formula & space group & theory & remark & energy of mixing from CoPtCu5 and PdPtCu5 in the R3m structure [meV/atom] \\
\hline
CoPdPt$_2$Cu$_{10}$ & Pm, No. 6 & r²SCAN & doubtful: it includes the strain energy of another functional's geometry & 1.489 \\